Computed values

compound & symmetry & case & theory & bond angle P-F-Ga [degrees] \\
\hline
wurtzite GaN & P63mc & P on N's site next to interstitial F, charge +1, Cs symmetry, atom: the defect's F, with 1 P and 1 Ga as neighbours & DFT-r2SCAN & 118 \\